Q: What does HSE06 + spin-orbit coupling give for n-type conduction in tetragonal BeSiSb2 (I-42d)?
A: The Seebeck coefficient at room temperature and a carrier concentration of 1e+18 cm⁻³ is -416 μV/K, the Seebeck coefficient at room temperature and a carrier concentration of 1e+19 cm⁻³ is -226 μV/K, the Seebeck coefficient at room temperature and a carrier concentration of 1e+20 cm⁻³ is -86 μV/K and the Seebeck coefficient at room temperature and a carrier concentration of 1e+21 cm⁻³ is -33 μV/K.

Task: estimate the HSE06 + spin-orbit coupling result for hole carriers in cubic Ba2SrSeO6 (Fm-3m).
Answer: Seebeck coefficient at 900 K and a carrier concentration of 1e+18 cm⁻³ 867 μV/K, Seebeck coefficient at 900 K and a carrier concentration of 1e+19 cm⁻³ 669 μV/K, Seebeck coefficient at 900 K and a carrier concentration of 1e+20 cm⁻³ 470 μV/K and Seebeck coefficient at 900 K and a carrier concentration of 1e+21 cm⁻³ 272 μV/K